DFT results

Calculations on HfSiC2 (P6_3mc) with DFT (PBEsol) yield a density of 7.380 g/cm³, a mean distance to the nearest neighbour of 1.945 Å, a lattice constant a of 3.342 Å, a lattice constant c of 10.73 Å and a mean distance from the Hf site to its 4 nearest neighbours of 2.113 Å. With DFT (PBEsol), we obtain for Hf2ZrTiO8 (Pm) (+3% biaxial strain parallel to (001), zero out-of-plane strain) (remark: doubtful) an energy relative to the unstrained cell of 18.97 meV/atom.